DFT results

crystal	symmetry	case	functional	remark	result
vacancy of B beside O on N's site in free-standing monolayer h-BN	-	-	HSE06	-	maximum stable defect charge q_max 0.00 e; most negative stable charge state -1 e
fluorinated monoclinic HfO2(-111) surface at a F coverage of 18.3 nm⁻²	-	reaction Hf(NH2)* + F* + NH3(g) → Hf(NH2)2* + HF(g) at a top Hf atom (originally bonded to 6 F; already out on the surface, 6.3 Å from its lattice site), in a rebuilt form of the surface, 1.31 nm² cell	ωB97M-V//r2SCAN+rVV10	not checked against measurements; the surface has many rebuilt forms, and lower ones may exist; the surface is metastable, as it has a lower form	reaction energy of ligand uptake 0.74 eV
ZB GaAs	-	Cu-for-Ga substitution, net spin 1 μB at charge -1 and 0 μB at charge -2	DD-r2SCAN	such barriers missed their lab check, and real ones can be far lower	ΔEb for electron capture, q = -1 (classical, from potential energy curves along the configuration coordinate) 1.04 eV; nonradiative electron capture barrier in the Marcus approximation, charge state -1 before capture 1.28 eV; hole capture barrier from Marcus theory (initial charge state -2) 0.68 eV
ScAl	Pm-3m	Ag migration by the vacancy mechanism, on Al's site, paired with a vacancy of Al	RPBE on r2SCAN geometries	the same calculation in r2SCAN missed its lab check; the whole cell distorts, so it may depend on the cell's size; an upper bound	extrinsic diffusion activation energy (fixed vacancy concentration) 2.40 eV
amorphous oxide of In and Zn in the atomic ratio 2:1	-	Zn atom (bonded to 4 O; 3.49 Å from the defect) at interstitial H (charge -1; as a hydroxyl; nearest metals Zn at 2.5 Å, Zn at 2.7 Å, In at 2.7 Å, In at 3.0 Å and In at 3.0 Å)	r²SCAN	not checked against measurements; a learned potential made the glass; the structure isn't a minimum in HSE06; it may ionize in a larger cell; metals trap two of the electrons, and in HSE06 such forms are almost never as stable as charge +1; includes a lasting rearrangement of the glass; without the cell's charged background, about 0.2 eV higher per unit of positive charge; with the core hole its sign may differ	initial-state Zn 1s core-level shift (CLS) from the mean Zn binding energy in the defect-free film 0.38 eV; initial-state ΔBE(Zn 1s) vs. the same atom without the defect 0.41 eV
homogeneous gas reaction in which Rh(CH2CHCH2)(CO)2 oxidatively adds N2H4 to afford Rh(CH2CHCH2)(NH2)2(CO)2	-	-	ωB97X-D3(BJ)	spin-contaminated	entropy of activation at 298 K with respect to the free reactants (singlet channel, 1 bar standard state) -167.3 J/(mol K); zero-point vibrational energy contribution to the enthalpy of activation from separated reactants along the singlet path -3.4 kJ/mol
cubic BAs	No. 216	Li-for-B substitution	r²SCAN	-	number of unpaired electrons in the 0 charge state 0.0; number of unpaired electrons in the -1 charge state 1; number of unpaired electrons in the -2 charge state 0.0; local magnetic moment on the Li atom in charge state -1, within its PAW sphere 0.05 Bohr magnetons
surface reaction AlH(CH3)2* + CuI* → AlH(CH3)2I* + Cu* on an Al/Cu-terminated η2-CuAl(001) slab in the b < c < a axis setting	-	-	harmonic transition-state theory on optB88-vdW//rev-vdW-DF2	the same calculation in rev-vdW-DF2 missed its lab check on barriers	log10 of the forward rate constant in site⁻¹ s⁻¹ at 200 °C and unit coverages 3.1; log10 of the forward rate constant in site⁻¹ s⁻¹ at 300 °C and unit coverages 4.9; log10 of the forward rate constant in site⁻¹ s⁻¹ at 400 °C and unit coverages 6.2; log₁₀(k_−1/s⁻¹), reverse step, per site with θ = 1 for each reacting adsorbate, T = 300 °C 7.3
hydrogen-terminated silicon (100)-(2×1) with one hydrogen atom at each end of every dimer	-	band of the C-N stretch of N bonded to C and Mo (mixed with the Mo-N stretch of N bonded to C and Mo; the 3rd highest in wavenumber of 3 such; 2 modes per cell) at the reacting site after the step Si-H* + Mo(NtBu)2(NMe2)2 → Si-Mo(NtBu)2(NMe2)* + HNMe2, 1.2 nm² cell	rev-vdW-DF2	the product may have lower forms	intensity-weighted band center in the harmonic approximation 584 1/cm
the reaction TiCpCl3* → Ti(cyclo[CCHCHCHCH])Cl3* + H* on Al-terminated γ-TiAl(110) precovered with 17.5 Al per nm²	-	1.37 nm² cell	harmonic transition-state theory on r2SCAN+rVV10//rev-vdW-DF2	the same calculation in rev-vdW-DF2 missed its lab check on clean surfaces' barriers; the energy of spin polarization is rev-vdW-DF2's; an adsorbed state may be short-lived; the barrier may be too low, as DFT didn't follow the whole path; the saddle is mainly another motion than the bond's breaking; the slab's lower magnetic state isn't used; may be too fast, as any rise to the separated fragments isn't counted	log10 of the forward rate coefficient in s⁻¹ at 200 °C -0.7; log10 of the forward rate coefficient in s⁻¹ at 300 °C 1.5; log10 of the forward rate coefficient in s⁻¹ at 400 °C 3.1
amorphous Ga2O3	-	Ga atom (with a share of the trapped electrons; neighbours O at 1.88, 1.90 and 1.94 Å; nearest metal Ga at 2.37 Å; 1.02 Å from the defect) at an O vacancy with one H 3.0 Å away (charge -1; as H on metal; the missing O was bonded to 3 Ga; the metals nearest to the vacant site are Ga at 1.0 Å, Ga at 1.8 Å, Ga at 2.5 Å, Ga at 3.0 Å and Ga at 3.2 Å)	HSE06 on r2SCAN geometries	such values missed their lab check; a learned potential made the glass; metals trap two of the electrons; includes a lasting rearrangement of the glass	C_Q (e²qQ/h) of ⁷¹Ga -26.0 MHz; EFG asymmetry parameter η 0.73
wurtzite AlN	No. 186	C-for-Al substitution, charge +1	r2SCAN + T-matrix	not checked against measurements; the defect's scattering is probably a little low; a charged defect's resonance can depend on the cell's size	lowest resonance frequency of phonon scattering from scattering phase shifts, sharp and broad resonances alike 9.6 THz